Calculated properties

DFT-r2SCAN predicts that tetragonal BHf5N4 (I4/m, No. 87) has an atomic volume of 12.0 Å^3/atom.